According to r²SCAN, ZnCaO2 (Pnma) (remark: doubtful) has a hole mass (harmonic mean over directions) of 1.330 m_e.
At the HSE level, Rb4Cd4O2SeS3 (P1) shows a volume of 26.3 Å³ per atom.
According to B1WC, ZnP2 (Pna21) has a median energy of the optical transitions of 5.527 eV.
At the LDA level, the (110) surface of BaCaCdPAs (Cmc21) (12.7 Å film) shows an ionization potential of 3.19 eV.
According to GGA-PBEsol, Bi_Hg (site 1 of 2) in Hg2AgBSe4 (I-4) (1 in 8) (remark: doubtful) has a substitution energy of 0.81 eV.
According to AM05, PbSbO2I (Cmcm) (remark: doubtful) has a hole mass (harmonic mean over directions) of 0.911 m_e.
At the SCAN+rVV10 level, the Mg2CaS3 (010) surface (Immm) (8.1 Å film) shows an electron affinity of 1.75 eV.
At the HSE level, K_i^{0} in Ta2O5 (Cmmm) (28-atom cell) shows a calculated widest gap near the Fermi level of 3.549 eV and a calculated gap between filled and empty levels of 0.000 eV. In experiments on undoped Ta2O5 (phase not stated), the band gap is 3.9 eV.
At the r²SCAN+rVV10 level, the CoNa3O2 (100) surface (P4_2/mnm) (13.9 Å film) (remark: doubtful: it includes the strain energy of another functional's geometry) shows a surface energy of 0.57 J/m².
According to r²SCAN+SOC, the AlIrRuTi (110) surface (F-43m) (6.4 Å film) has a work function of 4.65 eV.
According to r²SCAN+rVV10, Si_S in 1T-TiS2 (1 in 18) has a substitution energy of 3.77 eV.
At the GGA-PBEsol level, Ni4IrSc5 (P4/mmm) (remark: without LO-TO splitting) shows a highest zone-center phonon frequency of 314 cm⁻¹.